Q: What does a mean-field microkinetic model on r2SCAN+rVV10//rev-vdW-DF2 (worse than guessing on published processes) give for thermal ALD of Ti5Si3 on Si/Ti-terminated Ti5Si3(0001) from Ti(N(CH3)2)4, then Si3H8 (doses: 10 Pa for 2 s then 100 Pa for 10 s, with 5 s purges) (remark: this model missed its lab check; the model has no sink for the precursor's carbon, so any that stays limits growth; no growth of Ti5Si3, with solid SiC favoured; that may be false, as this functional puts deposition too far uphill)?
A: The net Si loading per cycle at T = 300 °C is 0.00 atoms/nm², the net Ti loading per cycle at T = 300 °C is 0.00 atoms/nm², the net Si loading per cycle at T = 400 °C is 0.00 atoms/nm² and the net Ti loading per cycle at T = 400 °C is 0.00 atoms/nm².

Task: estimate the result of a mean-field microkinetic model on RPBE//rev-vdW-DF2 (worse than guessing on published processes) for thermally activated ALD of TiSi on the (210) plane of TiSi terminated by silicon (cell edges a > c > b), dosing TiCl$_{4}$ and then SiH$_{3}$CH$_{3}$ (doses: 10 Pa for 2 s then 100 Pa for 10 s, with 5 s purges) (remark: this model missed its lab check; saturation is unsure, as dense layers rebuild the surface; no growth of TiSi, with solid C favoured; that may be false, as this functional puts deposition too far uphill; the amount may depend on the film's assumed reach).
Answer: net Si loading per cycle at T = 400 °C 0.00 atoms/nm² and net Ti loading per cycle at T = 400 °C 0.00 atoms/nm²